DFT results

According to optB88-vdW//rev-vdW-DF2, H2O* + O* -> 2 OH* on Rh(111), O precoverage 11.9 per nm² (periodic surface cell of 1.01 square nanometres) (remark: not checked against measurements) has a reaction energy for separately adsorbed reactants and products of 0.75 eV.
At the r2SCAN+rVV10 level, the reaction Si-O + H2 → Si-H + H-O of one molecule with one Si-O bond in Hf2Si2O5N2 with an amorphous structure (at one 1.66 Å bond picked as typical, with the attacked Si bonded to 2 O and 2 N, and the leaving O to 1 Si and 2 Hf at angles of 92° and 97° to the bond, in the product) (remark: a learned potential made the glass; other bonds change too) shows an atoms-in-molecules (AIM) charge on the Si undergoing attack of 3.04 e, a net atomic charge of the leaving O from Bader analysis of -1.29 e, a Bader charge of the molecule's attacking hydrogen of -0.71 e and a transferred-H Bader charge of 0.60 e.
According to r2SCAN+rVV10, initially bare HfN(100), after adsorbing 29.4 F per nm² (0.81 nm² cell) (remark: a rebuilt layer, which a real surface needn't reach; the slab may be too thin) has a Bader charge before modification (mean), lifted surface Hf bonded to 4 added F of 2.04 e, a mean q_Bader(Hf) after modification, lifted surface Hf bonded to 4 added F atoms of 2.61 e, an average length on the unmodified surface of the back bonds to N that stay intact, for surface Hf later lifted and bonded to 4 added F of 2.262 Å and a mean intact Hf–N back-bond length after modification for a raised surface Hf atom bound to 4 added F of 2.225 Å.
According to r2SCAN, BN in the cubic F-43m structure with 3.12% of the B atoms replaced by C (2.7×10²¹ cm⁻³) (periodic array of neutral dopants, at the undoped r2SCAN lattice, a competing form, site symmetry -43m) (remark: not checked against measurements) has an energy relative to the preferred configuration with 3m site symmetry of 0.44 eV, an average C nearest-neighbor distance of 1.511 Å and a magnitude of the C off-centring from the lattice site of 0.00 Å.
At the HSE06 level, the point defect Rh_i in alpha-Al2O3 (charge +1, spin 1, about S6 symmetry, nucleus: Al with 6 O at 1.83 to 1.98 Å, 3.7 Å from the atom with the most spin, mean of 6 alike) shows a ²⁷Al C_Q of -3.75 MHz, an EFG asymmetry (V_xx − V_yy)/V_zz of 0.62, a net unpaired spin inside the atomic Voronoi polyhedron of 0.003 electrons, a s-orbital spin population in the atom's PAW sphere of 0.001 electrons, a p-orbital spin population in the atom's PAW sphere of 0.001 electrons and an integrated d spin density inside the atomic PAW sphere of 0.001 electrons.
According to r2SCAN, an added sulfur atom in amorphous Ti42Si8N50 (in one cell, at the most stable site, with nearby atoms Ti 2.35, Ti 2.40, Ti 2.46, Ti 2.48, Si 2.61 Å away) (remark: a most stable site has a host atom moved to another place, and a lower one may have been missed; a learned potential made the glass) has a Bader charge Q_B of sulfur of -1.16 e, a partial atomic volume Ω_S (rough estimate) of 4.7 Å3, a S-induced change in total cell magnetization of -0.83 μ_B and a maximum atomic displacement in the host (occurring for N) of 3.14 Å.
According to harmonic transition-state theory on r2SCAN+rVV10//rev-vdW-DF2, Si2H6* dissociation to SiH3SiH2* and H* on CH3-precovered (10.3 nm⁻²), Si-terminated C54-TiSi2(111) (periodic surface cell of 1.36 square nanometres) (remark: the same calculation in rev-vdW-DF2 missed its lab check on clean surfaces' barriers; the surface itself rearranges; the layer rearranges into a lower form than its reference; an adsorbed state may be short-lived; the layer has a lower arrangement that the search missed; counts from the reactant's rearranged layer; may include a further rebuilding of the surface; the barrier may be too low, as DFT didn't follow the whole path) has a log10 k_f(200 °C) in s⁻¹ of -14.2, a log10 k_f(300 °C) in s⁻¹ of -9.7 and a log10 k_f(400 °C) in s⁻¹ of -6.5.
According to HSE06 on r2SCAN geometries, a Ga atom (with a share of the trapped electrons; neighbours O at 1.82, 1.99, 2.01 and 2.09 Å; nearest metal Ga at 2.40 Å; 2.59 Å from the defect) at interstitial H (charge -1; as a hydroxyl; nearest metals Ga at 2.6 Å, In at 2.6 Å, In at 2.6 Å, Ga at 3.1 Å and In at 3.2 Å) in amorphous indium gallium oxide with an atomic In:Ga ratio of 1:1 (remark: such values missed their lab check; a learned potential made the glass; it may ionize in a larger cell; metals trap two of the electrons, and in HSE06 such forms are almost never as stable as charge +1; includes a lasting rearrangement of the glass) has a ⁷¹Ga quadrupole coupling C_Q (eQV_zz/h) of -24.5 MHz and an electric-field-gradient (EFG) asymmetry η of 0.33.
At the r2SCAN level, a Zn atom (bonded to 4 O; 3.81 Å from the defect) (the higher in coupling of 2 such) at an O vacancy (charge 0; the missing O was bonded to 2 Ga and 1 Zn; nearest metals Ga at 1.4 Å, Ga at 1.7 Å, Zn at 2.1 Å, Ga at 3.5 Å and Ga at 3.8 Å) in amorphous gallium zinc oxide with an atomic Ga:Zn ratio of 2:1 (remark: such values missed their lab check; a learned potential made the glass) shows a C_Q (e²qQ/h) of ⁶⁷Zn of 46.5 MHz and an electric-field-gradient (EFG) asymmetry η of 0.30.
According to HSE06, W_In–Mg_Zn in monoclinic GaInO4Zn (space group P2/m, No. 10) (Ga and Zn ordered in rows, charge +1, spin 1, on the In site with 6 O at a mean 2.19 Å, about C1 symmetry, nucleus: In with 6 O at 2.14 to 2.23 Å, 3.34 Å from the atom with the most spin) (remark: sensitive to the k-mesh) has a NQCC of ¹¹⁵In of 155 MHz, an EFG asymmetry (V_xx − V_yy)/V_zz of 0.63, a net unpaired spin inside the atomic Voronoi polyhedron of 0.017 electrons, a s-orbital spin population in the atom's PAW sphere of 0.016 electrons, a p-orbital spin population in the atom's PAW sphere of 0.005 electrons and an integrated d spin density inside the atomic PAW sphere of 0.001 electrons.
At the PBEsol level, fluorite CoSi2 Σ9 (221)[1-10] symmetric tilt grain boundary with W replacing Si (number of solute atoms per unit GB area = 0.79 nm⁻²) (remark: not checked against measurements) shows a lowest segregation energy relative to the same kind of site in bulk CoSi2 (negative if bound) of -1.06 eV.
At the r2SCAN molecular dynamics level, the recoil ejection of N from the surface of bare (100)-oriented VN surface (8.088 eV primary knock-on atom N, 0.09 Å deeper than the outermost atom, 5 N–V bonds to the slab, directed along the normal toward vacuum, 0.67 nm² cell, 0 K, one simulation) shows a restoring force on the nitrogen atom at t = 5.2 fs of 2.92 eV/Å, a restoring force on the nitrogen atom at t = 10.95 fs of 4.37 eV/Å, a restoring force on the nitrogen atom at t = 16.74 fs of 4.20 eV/Å, a restoring force on the nitrogen atom at t = 26.14 fs of 2.33 eV/Å, a restoring force on the nitrogen atom at t = 39.63 fs of 0.86 eV/Å and a restoring force on the nitrogen atom at t = 56.33 fs of 0.34 eV/Å.
At the DD-PBE0 on HSE06 geometries level, Sn_Si–Al_Si in quartz (O2Si) (space group P3221, No. 154) (charge 0, spin 1/2, about C1 symmetry, nucleus: O with 1 Al at 1.82 Å and 1 Sn at 1.98 Å, with the most spin) (remark: HSE06, which gave the structure, may spread the hole too far) shows an a_iso(¹⁷O) of -57.5 MHz, an anisotropic ¹⁷O hyperfine coupling constant b (A∥ = a + 2b) of -131 MHz, a ¹⁷O nuclear quadrupole coupling e²Qq/h of -13.9 MHz and a net unpaired spin inside the atomic Voronoi polyhedron of 0.889 electrons.
According to r2SCAN on HSE06 geometries, the point defect Si_P in cubic InP (space group F-43m, No. 216) (charge 0, spin 1/2, about Cs symmetry, nucleus: In with 3 P at 2.54 to 2.56 Å and 1 Si at 2.65 Å, 2.65 Å from the atom with the most spin) (remark: sensitive to the k-mesh; rough, as it's sensitive to the k-mesh; the isotropic part lacks core polarization; in a test radical the isotropic part was over 25% off the all-electron value) has a Fermi contact hyperfine parameter a of ¹¹⁵In of -20.2 MHz and an axial component of the ¹¹⁵In hyperfine tensor, (A∥ − a_iso)/2 of 43.6 MHz.
According to HSE06-D3//r2SCAN+rVV10, MoCl5 on hydroxyl-covered wurtzite ZnO(0001), bridging OH density 5.6 nm⁻² (molecularly adsorbed at 0.92 per nm²) (remark: not checked against measurements; partly dissociated, with a bond stretched by over 18%; the slab has an unscreened polarization field; at best metastable, as a reacted form is lower in r2SCAN+rVV10; a bond of the surface opens) has an E_slab+ads − E_slab − E_ads,free of -5.26 eV.
At the DD-PBE0 on HSE06 geometries level, Vac_Ga–Sc_Ga in hexagonal GaN (charge -2, spin 1/2, about C1 symmetry, nucleus: N with 3 Ga at 1.92 to 1.93 Å, with the most spin) shows a ¹⁴N Fermi contact hyperfine constant of 34.8 MHz, a ¹⁴N dipolar HFCC A_dip (A∥ = A_iso + 2A_dip) of 37.8 MHz, an e²Qq/h (¹⁴N) of 3.93 MHz and a net unpaired spin inside the atomic Voronoi polyhedron of 0.824 electrons.